## TaIr (I4_1/amd)
LDA results
electronic DOS in a window of about ±0.2 eV centered on the Fermi energy: 0.592 states/eV per atom
mean Fermi velocity ⟨vF⟩: 4.806 10⁵ m/s

## SnPtS2Te2 (P2/m), under uniaxial strain of -2.4% in the [100] direction
optB88-vdW results
electronic DOS in a window of about ±0.2 eV centered on the Fermi energy: 0.185 states/eV per atom

## ZrVBi (I4/mmm)
MGGAC results
electronic DOS in a window of about ±0.2 eV centered on the Fermi energy: 0.484 states/eV per atom
near-EF spin polarization: -43.60 %
maximum local spin moment: 0.979 μB

## RuAgZnSn (F-43m), at the lattice parameters of RuRhZnSn
WC results
electronic DOS in a window of about ±0.2 eV centered on the Fermi energy: 0.523 states/eV per atom
mean Fermi velocity ⟨vF⟩: 6.134 10⁵ m/s

## ordered Cu3In0.5Al0.5 (P-6m2)
r2SCAN+D4 results
electronic DOS in a window of about ±0.2 eV centered on the Fermi energy: 0.306 states/eV per atom

## MgIr2Sn2 (P-3m1), +0.75% biaxial strain in the (11-20) plane
r2SCAN+rVV10 results
electronic DOS in a window of about ±0.2 eV centered on the Fermi energy: 0.375 states/eV per atom

## BaZnGe (P-6m2)
SCAN results
electronic DOS in a window of about ±0.2 eV centered on the Fermi energy: 0.451 states/eV per atom
mean Fermi velocity ⟨vF⟩: 2.278 10⁵ m/s

## HfZrTiSe6 (P312), under 2 GPa
vdW-DF-cx results
electronic DOS in a window of about ±0.2 eV centered on the Fermi energy: 0.215 states/eV per atom

## TaIrAu (Imm2)
LDA results
electronic DOS in a window of about ±0.2 eV centered on the Fermi energy: 0.502 states/eV per atom
mean Fermi velocity ⟨vF⟩: 4.691 10⁵ m/s

## Mn3FeAl4 (P4/mmm)
MS-B86bl results
remark: doubtful: it relaxed to a cell whose proportions differ from the given one's by over 8%
electronic DOS in a window of about ±0.2 eV centered on the Fermi energy: 0.466 states/eV per atom
near-EF spin polarization: -37.33 %
maximum local spin moment: 2.586 μB

## MgIr2 (Fd-3m)
HISS results
electronic DOS in a window of about ±0.2 eV centered on the Fermi energy: 0.626 states/eV per atom

## In3P2As (P-3m1), under uniaxial strain of -0.5% in the [0001] direction
PBEsol results
electronic DOS in a window of about ±0.2 eV centered on the Fermi energy: 0.470 states/eV per atom
ħω_p (directional average): 6.275 eV
ab-plane unscreened plasma frequency: 6.258 eV
intraband plasma frequency ωp (E ∥ c): 6.309 eV
directionally averaged resistivity–mean free path product: 10.70 10⁻¹⁶ Ω m²
in-plane ρ0 × λ (⊥ c): 10.91 10⁻¹⁶ Ω m²

## Ge3C (R3m), under uniaxial strain of -2.25% in the [11-20] direction
HSE06 results
electronic DOS in a window of about ±0.2 eV centered on the Fermi energy: 0.085 states/eV per atom

## Sc3N2 (P-3m1), (0001) in-plane biaxial strain of +1.5%, no out-of-plane cell relaxation
HSE06 results
electronic DOS in a window of about ±0.2 eV centered on the Fermi energy: 0.265 states/eV per atom
strain energy: 7.613 meV per atom
average in-plane stress (tensile positive): 5.594 GPa

## Mg4InSn (P4/mmm)
r2SCAN+SOC results
electronic DOS in a window of about ±0.2 eV centered on the Fermi energy: 0.296 states/eV per atom

## Ge3Pb3C2 (Cm)
r2SCAN+SOC results
electronic DOS in a window of about ±0.2 eV centered on the Fermi energy: 0.268 states/eV per atom

## Mg2Sc2Cu3 (R-3m)
HSE12 results
electronic DOS in a window of about ±0.2 eV centered on the Fermi energy: 0.385 states/eV per atom

## MnRuNiAl (F-43m)
r2SCAN results
electronic DOS in a window of about ±0.2 eV centered on the Fermi energy: 0.396 states/eV per atom
mean Fermi velocity ⟨vF⟩: 1.971 10⁵ m/s
near-EF spin polarization: 76.23 %
Hill-averaged shear modulus GH: 104.4 GPa
E_VRH: 264.8 GPa
C11: 288.3 GPa

## TaNi2Al (Fm-3m), (001) in-plane biaxial strain of +1%, no out-of-plane cell relaxation
WC results
electronic DOS in a window of about ±0.2 eV centered on the Fermi energy: 0.598 states/eV per atom
mean Fermi velocity ⟨vF⟩: 3.582 10⁵ m/s

## CoSi (Immm), strained +1.12% in shear between [010] and [001]
AM05 results
electronic DOS in a window of about ±0.2 eV centered on the Fermi energy: 0.556 states/eV per atom
mean Fermi velocity ⟨vF⟩: 3.026 10⁵ m/s

## BaCuSn (P4/nmm), on the lattice of CaCuSn
WC results
remark: doubtful
electronic DOS in a window of about ±0.2 eV centered on the Fermi energy: 0.487 states/eV per atom

## NbVTa2 (Fm-3m), on the lattice of NbVMo2
r2SCAN results
electronic DOS in a window of about ±0.2 eV centered on the Fermi energy: 1.349 states/eV per atom
mean Fermi velocity ⟨vF⟩: 5.119 10⁵ m/s
ħω_p (directional average): 8.584 eV
directionally averaged resistivity–mean free path product: 3.986 10⁻¹⁶ Ω m²

## Ta2Ti2GeSi (P4mm)
r2SCAN results
electronic DOS in a window of about ±0.2 eV centered on the Fermi energy: 0.523 states/eV per atom

## In3AlNSb3 (Amm2), strained +4.5% in shear between [010] and [001]
r2SCAN results
electronic DOS in a window of about ±0.2 eV centered on the Fermi energy: 0.208 states/eV per atom
strain energy: 4.542 meV per atom
shear stress σs: 1.176 GPa